DFT results

Crystal, Symmetry, Case, measured, Theory, Calculated maximum gap around the Fermi energy [eV], Calculated E_LUMO − E_HOMO [eV], M_tot per cell [Bohr magnetons], Maximum local spin moment [Bohr magnetons]
zinc-blende ZnSe, F-43m, "Rh-for-Zn substitution, 1/16 substitution", undoped ZnSe (F-43m): band gap = 2.6 eV (0 K), HISS, 2.351, 2.351, 3, 2.009
NbNaS6, Cc, "Cl-for-S substitution (site 1 of 6), 1/24 substitution", -, HSE06, 1.466, 1.466, 1, 0.658